DFT results

| compound | space group | functional | result |
|---|---|---|---|
| Hg3MgS2Se2 | Fmm2, No. 42 | PET-OMat-S (machine-learned potential) | lowest optical phonon at the zone centre (negative if imaginary) 25.44 cm⁻¹; mean lattice thermal conductivity at 300 K 0.642 W/(m K); mean lattice thermal conductivity at 300 K with a single isotope of each element 0.645 W/(m K) |
| Nb3TaAs4P4 | P1, No. 1 | DFT-PBEsol | bulk modulus 151 GPa |